## Eu3ScPt4 in P4/mmm
GGA-PBEsol results
net magnetic moment: 2.55 μB per atom

## FeMg2O6Pt in No. 148
GGA-PBEsol results
net magnetic moment: 0.20 μB per atom

## F6MoPb in No. 149, under uniaxial strain of -3% in the [0001] direction
DFT-LDA results
net magnetic moment: 0.25 μB per atom

## CrPbPt6 in No. 123
PBEsol+SOC results
net magnetic moment: 0.35 μB per atom

## K4NiO4 in No. 12, ferromagnetic
HSE results
net magnetic moment: 0.22 μB per atom

## K2Mn2STeSe in Cm
HSE results
net magnetic moment: 1.43 μB per atom

## FeMn in No. 221
BEEF-vdW results
net magnetic moment: 1.61 μB per atom

## CaF5Fe in No. 71
GGA-PBEsol results
remark: doubtful: it relaxed to a cell whose proportions differ from the given one's by over 8%
net magnetic moment: 0.00 μB per atom